Simulation summary

| formula | symmetry | system | method | theoretical largest spacing between adjacent energy levels near the Fermi level [eV] | theoretical energy gap between occupied and unoccupied states [eV] |
|---|---|---|---|---|---|
| rhombohedral CaBi2SnO6 | R3, rhombohedral | Ti substituting for Sn, 1 out of 4 | HSE12s | 4.207 | 4.207 |
| rhombohedral Al7P2As3Sb2 | R3m, rhombohedral | neutral P on the Sb site (site 2 of 2), 56 atoms per supercell | RS-DDH | 1.055 | 1.055 |